First-principles data

Task: estimate the LDA result for YNi2Al in P4/mmm, tetragonal.
Answer: calculated bandgap 0.00 eV

Task: estimate the BLYP result for Rh2In2Sn in P-3m1, trigonal ((0001) in-plane biaxial strain of -3%).
Answer: calculated bandgap 0.00 eV

Task: estimate the BEEF-vdW result for Sc9HfZr2 in Immm, orthorhombic.
Answer: calculated bandgap 0.00 eV

Task: estimate the r²SCAN+rVV10 result for Nb5Fe in P4/mmm, tetragonal (biaxially strained by +1.6% in the (001) plane, cell otherwise fixed).
Answer: calculated bandgap 0.00 eV

Task: estimate the r2SCAN result for La4O4TeS in Cmmm, orthorhombic ((100) in-plane biaxial strain of -0.8%).
Answer: calculated bandgap 2.79 eV

Task: estimate the HSE06 result for Ba2IrAgN in P4/mmm, tetragonal.
Answer: calculated bandgap 0.00 eV

Q: What does HSE06 give for K2NaP in F-43m, cubic?
A: The calculated bandgap is 1.58 eV.

Q: What does PBEsol give for Cd4Se3S in P-43m, cubic?
A: The calculated bandgap is 0.58 eV.

Task: estimate the HSE06 result for CaLaPTe in R3m.
Answer: calculated bandgap 1.39 eV

Task: estimate the HSE12 result for SnSTe in F-43m, cubic (remark: doubtful).
Answer: calculated bandgap 0.51 eV

Task: estimate the rSCAN result for CO2 in P42/mnm, tetragonal.
Answer: calculated bandgap 7.10 eV

Q: What does HSE06 give for 2H-YCuO2 in P63/mmc (+2.4% shear strain between [11-20] and [1-100])?
A: The calculated bandgap is 3.92 eV.
In experiments on unstrained YCuO2 (phase not stated), the optical gap is 3.5 eV.